Calculated properties

Calculations on the gas-phase ligand exchange MoH2Cp2 + Al(CH3)3 → MoH(CH3)Cp2 + AlH(CH3)2 with PBE0-D3(BJ)//ωB97X-D3(BJ) (remark: not checked against measurements) yield a singlet TS enthalpy relative to isolated reactants (T = 298 K) of 135.4 kJ/mol.